Q: What does HSE06 hybrid DFT give for orthorhombic InCdBr3 in Pnma?
A: The computed energy gap is 2.86 eV.

Q: What does r²SCAN+D4 give for monoclinic GeMo7S16 in Cm?
A: The computed energy gap is 0.00 eV.